DFT results

| Compound | Space group | System | Theory | Remark | H⁺ formation energy at the hydrogen donor level [eV] |
|---|---|---|---|---|---|
| monoclinic Sc3O4F | C2/m | H_i center | derived from HSE06, and from the study of a defect (r²SCAN, against HSE06's band edges) | - | 1.46 |
| orthorhombic BeSi3O7 | Aem2 | H_i center | derived from HSE06, and from the study of a defect (r²SCAN, against HSE06's band edges) | - | 2.61 |
| α-Zn2SiO4 | - | H_i center | derived from HSE06, and from the study of a defect (r²SCAN, against HSE06's band edges) | - | 2.01 |
| βII-Li3VO4 | - | H_i center | derived from HSE06, and from the study of a defect (r²SCAN, against HSE06's band edges) | - | 2.07 |
| orthorhombic ordered Ge0.75Si0.25O2 | Cmmm | H_i center | derived from HSE06, and from a hydrogen-like model (on r²SCAN's band mass), and from the study of a defect (r²SCAN, against HSE06's band edges) | - | 3.07 |
| hexagonal Mg4Zn3O7 | P63 | H_i center | derived from HSE06, and from the study of a defect (r²SCAN, against HSE06's band edges) | - | 2.46 |
| ilmenite NaNbO3 | - | H_i center | derived from HSE06, and from the study of a defect (r²SCAN, against HSE06's band edges, with one trapped carrier's self-interaction removed), and from the study of a defect (r²SCAN, against HSE06's band edges) | - | 1.77 |
| MgZr3Sn3O13 | P63 | interstitial H | derived from HSE06, and from the study of a defect (r²SCAN, against HSE06's band edges, with one trapped carrier's self-interaction removed), and from the study of a defect (r²SCAN, against HSE06's band edges) | - | 1.76 |
| LiNbO3-type ZnTiO3 | R3c | H_i center | derived from HSE06, and from the study of a defect (r²SCAN, against HSE06's band edges, with one trapped carrier's self-interaction removed), and from the study of a defect (r²SCAN, against HSE06's band edges) | - | 2.00 |
| LaAuO2 | R-3m | interstitial H | derived from HSE06, and from the study of a defect (r²SCAN, against HSE06's band edges) | - | 1.86 |
| orthorhombic Ac3AlO6 | Cmc21 | H_i center | derived from HSE06, and from the study of a defect (r²SCAN, against HSE06's band edges) | - | 1.47 |
| orthorhombic Zn2TiO4 | Pnma | H_i center | derived from HSE06, and from the study of a defect (r²SCAN, against HSE06's band edges, with one trapped carrier's self-interaction removed), and from the study of a defect (r²SCAN, against HSE06's band edges) | - | 1.51 |
| rhombohedral InAlO3 | R3c | H_i center | derived from HSE06, and from a hydrogen-like model (on r²SCAN's band mass), and from the study of a defect (r²SCAN, against HSE06's band edges) | - | 2.72 |
| orthorhombic SrTm2O4 | Cmcm | H_i center | derived from HSE06, and from the study of a defect (r²SCAN, against HSE06's band edges) | 4f levels left out | 1.83 |
| tetragonal ordered Mg0.5Zn0.5O | P4/mmm | H_i center | derived from HSE06, and from a hydrogen-like model (on r²SCAN's band mass), and from the study of a defect (r²SCAN, against HSE06's band edges) | - | 3.34 |
| rhombohedral BeGa2O4 | R-3 | H_i center | derived from HSE06, and from the study of a defect (r²SCAN, against HSE06's band edges) | - | 2.10 |
| LTA-type zeolite SiO2 | - | H_i center | derived from HSE06, and from the study of a defect (r²SCAN, against HSE06's band edges) | - | 2.94 |
| cubic MgSc2O4 | Fd-3m | H_i center | derived from HSE06, and from the study of a defect (r²SCAN, against HSE06's band edges) | - | 2.67 |
| Ca2Sc2O5 | Pbam | interstitial H | derived from HSE06, and from the study of a defect (r²SCAN, against HSE06's band edges) | - | 1.83 |
| beta-Ga2O3 | C2/m | H_i center | derived from HSE06, and from a hydrogen-like model (on r²SCAN's band mass), and from the study of a defect (r²SCAN, against HSE06's band edges) | - | 1.96 |
| orthorhombic RbGa3O5 | Pbcm | H_i center | derived from HSE06, and from a hydrogen-like model (on r²SCAN's band mass), and from the study of a defect (r²SCAN, against HSE06's band edges) | - | 2.07 |
| trigonal Ba3In3Ge2TaO14 | P3 | H_i center | derived from HSE06, and from the study of a defect (r²SCAN, against HSE06's band edges) | - | 1.62 |
| scheelite-type BaWO4 | - | H_i center | derived from HSE06, and from the study of a defect (r²SCAN, against HSE06's band edges) | - | 2.20 |
| orthorhombic HfO2 | Pca21 | H_i center | derived from HSE06, and from the study of a defect (r²SCAN, against HSE06's band edges) | - | 2.14 |